Formula; Theory; Result
Σ41 (443)[1-10] symmetric tilt grain boundary in CsCl-type NiAl; r2SCAN; "shortest Al-Al distance 2.74 Å; shortest Al-Ni distance 2.30 Å; shortest Ni-Ni distance 2.35 Å"
the Σ3 (110) twist grain boundary in fcc Al; r2SCAN; shortest Al-Al distance 2.66 Å
Σ29 (423)[11-2] symmetric tilt grain boundary in CsCl-type RuAl; r2SCAN; "shortest Al-Al distance 2.69 Å; shortest Al-Ru distance 2.32 Å; shortest Ru-Ru distance 2.46 Å"
Σ35 (513)[11-2] symmetric tilt grain boundary in CsCl-type IrAl; r2SCAN; "shortest Al-Al distance 2.68 Å; shortest Al-Ir distance 2.41 Å; shortest Ir-Ir distance 2.46 Å"